rev-vdW-DF2 predicts that an ordered monolayer of the phosphonic acid C10H6F17O3P (R-PO(OH)2 → RPO3H* + ½ H2, R = 1H,1H,2H,2H-perfluorodecyl) on bare Cu(100) (2.63 molecules per nm², 1 per cell) (remark: this kind of calculation missed its lab check; such changes were mostly too negative) has a change in work function on coating of 0.27 eV.